Rh2FeGa [I4/mmm], (100) surface; DFT (r2SCAN); adsorption energy of O by r2SCAN: 0.39 eV
RhPt5Ge2 [P-1], species: O2; DFT (r2SCAN); energy given off on taking up O2: 4.17 eV per molecule; mass that the first step takes up as O2: 2.6 %
Cd₃(BO₃)N [R3m, #160]; DFT (r2SCAN); formation energy: -1.17 eV/atom
Zn₄PS₂Br(100) surface [I4̄, #82]; DFT (r2SCAN); surface energy: 0.81 J/m2
Ca7Mn16ZnAs16 [P3m1]; DFT (r2SCAN); volume: 21.4 Å³/atom
W₉C₁₀ [P6̄, #174], NM calculation; DFT (r2SCAN); density: 15.07 g/cm³; cohesive energy: 7.85 eV/atom; states at Fermi level: 0.199 per eV per atom
SnS (stannous sulfide) [R3m, #160]; r2SCAN+rVV10; net magnetic moment: 0.00 μB/atom
Cs12Ag5BiAuTa5Te20Se4 [F222]; DFT (r2SCAN); volume: 41.4 Å³/atom
ZrB (zirconium monoboride) [R3̄m, #166]; r2SCAN+rVV10; formation energy: -0.77 eV/atom
CoMnSnF₆ [R3, #146]; hybrid DFT (HSE06); formation energy: -2.51 eV/atom
Sr₂₃HgZr₄O₃₂ [Amm2, #38]; DFT (r2SCAN); shear modulus: 54 GPa; Young's modulus: 134 GPa
LaPd₂Sb₂ [P4/nmm, #129]; DFT (r2SCAN); net magnetic moment: 0.00 μB/atom
monoclinic Pr₂SiO₄Te; DFT (r2SCAN); formation energy: -3.15 eV/atom
Li3Ag2Sc3In2O10 [P-3m1]; DFT (r2SCAN); shear modulus: 42 GPa; Young's modulus: 113 GPa
Ca15OsO16 [P4/mmm]; DFT (r2SCAN); volume: 13.4 Å³/atom
Ti₆RhGa [P6̄m2, #187], neutral V_Ga defect, Ga-rich regime; DFT (r2SCAN); formation energy: 3.45 eV